Simulation summary

When C2As2F12N2Te4 [P21/c, no. 14] (at 1 GPa) is calculated with r²SCAN+D4, the electron effective mass is 1.99 electron masses.
We ran rVV10 on C6H6N2O4S [Cc] (+2.25% shear strain between [001] and [010]) (remark: doubtful: the cell isn't fully relaxed) and found that its electron effective mass is 5.92 electron masses.
When AsFCl2 [Cm, no. 8] is calculated with mTASK, the electron effective mass is 1.30 electron masses.
When CaIrO3-type magnesium metagermanate (+1% biaxial strain in the (001) plane) is calculated with DFT-PBEsol, the electron effective mass is 0.27 electron masses.
Experiment gives KTaO3 (perovskite, Pm-3m) at ambient pressure an electron mass of 0.8 m_e (density-of-states, Seebeck coefficient). We ran DFT (r2SCAN) on KTO [Pnma, no. 62] (at 3 GPa) and found that its electron effective mass is 0.96 electron masses.
When sodium platinum sulfide (Na2PtS2) [Immm, no. 71] is calculated with WC (remark: doubtful), the electron effective mass is 0.40 electron masses.
We ran DFT (LDA) on RbKCdO2 [I4mm] (-1.5% biaxial strain in the (001) plane) and found that its electron effective mass is 0.62 electron masses.
When rubidium sodium technetium oxide (RbNa2TcO4) [I-4, no. 82] is calculated with hybrid DFT (HSE06), the electron effective mass is 2.74 electron masses.